First-principles data

formula	case	method	Voronoi atomic spin population ρ [electrons]
hexagonal lanthana	complex formed by a F atom occupying an O lattice site and an O vacancy (F<sub>O</sub>–V<sub>O</sub>), charge -1, spin 1, on the O site with 6 La at a mean 2.73 Å and the O site with 4 La at a mean 2.39 Å, about Cs symmetry, nucleus: La with 6 O at 2.31 to 2.75 Å and 1 F at 2.93 Å, 3.71 Å from the atom with the most spin	PBEsol on HSE06 geometries	0.105